| Crystal | System | Functional | Remark | Mean Cl-Al ICOHP (added Cl bonded to 1 Al) [eV] | Mean Cl-Al bond order ICOBI (added Cl bonded to 1 Al) |
|---|---|---|---|---|---|
| hydroxylated α-Al2O3(0001), with 15.3 bridging OH per nm², after replacing 5.1 OH per nm² by Cl | 1.37 nm² cell | r2SCAN+rVV10 | a rebuilt layer, which a real surface needn't reach; from a provisional projection | -6.81 | 0.80 |